Calculated properties

Within PBEsol ΔSCF on r²SCAN geometries, the (N_i–Sn_Hf) defect complex in monoclinic HfO2 (charge +3, atom: Sn with 6 O at 1.96 to 2.34 Å and 1 N at 2.29 Å, part of the defect) (remark: such values missed their lab check, which had only other elements) is found to have a Sn 3d BE shift referenced to the tin-on-hafnium defect with charge 0 of 0.65 eV.
A V_O center in cassiterite (SnO2) (charge 0, atom: Sn with 5 O at 2.07 to 2.08 Å, 2.0 Å from the defect) was studied in PBEsol ΔSCF on r²SCAN geometries (remark: such values missed their lab check, which had only other elements), where its Sn 3d BE shift vs. pristine crystal equals -0.36 eV.
Within PBEsol ΔSCF on r²SCAN geometries, Mg on Zn's site next to Sn on Ga's site in InGaZnO4 in P2/m (Ga and Zn ordered in rows, charge +1, atom: Sn with 5 O at 1.97 to 2.12 Å, part of the defect) (remark: such values missed their lab check, which had only other elements) is found to have a Sn 3d BE shift referenced to the tin-on-gallium defect with charge +1 of 0.01 eV.
Sn on Si's site next to a vacancy of Si in alpha-quartz SiO2 in P3221 (charge 0, atom: Sn with 4 O at 1.91 to 2.02 Å, part of the defect) was studied in PBEsol ΔSCF on r²SCAN geometries (remark: such values missed their lab check, which had only other elements), where its Sn 3d BE shift referenced to the tin-on-silicon defect with charge 0 equals 0.05 eV.
Within r²SCAN ΔSCF, Al on Zn's site next to Sn on Zn's site in wurtzite ZnO in P63mc (charge +1, atom: Sn with 4 O at 2.11 to 2.39 Å, part of the defect) (remark: such values missed their lab check, which had only other elements) is found to have a Sn 3d BE shift referenced to the tin-on-zinc defect with charge +2 of -1.93 eV, a Sn 3d initial-state CLS vs. Sn_Zn (q = +2) of -1.46 eV and a final-state contribution to the Sn 3d core-level shift relative to Sn on the Zn site in charge state +2 of -0.47 eV.
The (V_Si–Sn_Ge) defect complex in zinc-blende Si0.5Ge0.5 in No. 216 (an ordered alloy, charge -2, atom: Sn with 3 Si at 2.74 Å and 3 Ge at 2.92 to 2.93 Å, part of the defect) was studied in HSE06 ΔSCF on r²SCAN geometries (remark: such values missed their lab check, which had only other elements; the reference defect: metastable, as the same atoms form a lower defect; one k-point can split like atoms by about 0.3 eV), where its Sn 3d BE shift referenced to the tin-on-germanium defect with charge 0 equals -0.29 eV.
A Sn_Zr center in m-ZrO2 (charge -2, atom: Sn with 7 O at 2.14 to 2.60 Å, part of the defect) was studied in r²SCAN ΔSCF (remark: such values missed their lab check, which had only other elements), where its Sn 3d BE shift referenced to the tin-on-zirconium defect with charge 0 equals -2.23 eV, its Sn 3d initial-state CLS vs. Sn_Zr (q = 0) equals -2.01 eV and its final-state contribution to the Sn 3d core-level shift relative to Sn on the Zr site in charge state 0 equals -0.22 eV.
The (Sn_Si–S_Si) defect complex in Si (charge 0, atom: Sn with 3 Si at 2.53 Å and 1 S at 2.63 Å, part of the defect) was studied in HSE06 ΔSCF on r²SCAN geometries (remark: such values missed their lab check, which had only other elements; one k-point can split like atoms by about 0.3 eV), where its Sn 3d BE shift referenced to the tin-on-silicon defect with charge 0 equals 0.42 eV.